First-principles data

Compound	System	Functional	Remark	Difference in gas-referenced transition-state energy between the covered and clean surfaces (covered − clean) [eV]
surface reaction Ru(CH2CHCHCH2)(CO)3_ads → Ru(CH2CHCHCH)(CO)3_ads + H_ads on Ru(0001) with 7.5 × 10¹⁴ cm⁻² of preadsorbed NH	1.59 nm² cell	r2SCAN+rVV10//rev-vdW-DF2	the same calculation in rev-vdW-DF2 missed its lab check on clean surfaces' barriers; the layer has a lower arrangement that the search missed; it binds differently on the clean surface	1.56
reaction Ir(MeCp)(cod)* + O* → Ir(MeCp)* + cyclo[CH(O)CH2CH2CHCHCH2CH2CH]* on Ir(111) precovered with 7.4 O per nm²	1.61 nm² cell, cod: 1,5-cyclooctadiene	rev-vdW-DF2	this method missed its lab check on clean surfaces' barriers; the clean surface's value is doubtful; DFT didn't follow the whole path; it binds differently on the clean surface; the clean surface's cell may differ in width	1.34
reaction Rh(acac)(cod)* → Rh(cyclo[CCH2CH2CHCHCH2CH2CH])(acac)* + H* on Rh(211) precovered with 7.9 O per nm²	1.78 nm² cell, acac: acetylacetonate, cod: 1,5-cyclooctadiene	RPBE//rev-vdW-DF2	the surface itself rearranges; the clean surface was searched harder than the layer; it binds differently on the clean surface	1.75
reaction cyclo[C(CC)CHCHCHCH]* → CHCHCHCHCCC* on Mo(110) precovered with 10.7 O per nm²	1.12 nm² cell	optB88-vdW//rev-vdW-DF2	the same calculation in rev-vdW-DF2 missed its lab check on clean surfaces' barriers; the layer has a lower arrangement that the search missed; the barrier may be far too high, as the path may not begin at the reactant's lowest pose; the layer rearranges into a higher form than its reference, and a lower one may exist	2.89